Simulation summary

compound & method & remark & result \\
\hline
single Cr atom on freestanding pristine monolayer 1T-HfSe2 & RPBE on r2SCAN+rVV10 geometries & the same calculation in r2SCAN+rVV10 missed its lab check; may not be converged & ETS (through-sheet penetration, free atom = 0) 0.47 eV \\
one S atom on free-standing monolayer h-BN with a divacancy & r2SCAN+rVV10 & r2SCAN+rVV10 missed the one such barrier measured; bonds of the sheet break open; the top is no saddle, but the path's highest minimum & relative energy ΔE at the permeation TS (vs. free atom) -6.74 eV; energy relative to an adatom on the pristine sheet (at the transition state for passing through) -5.99 eV \\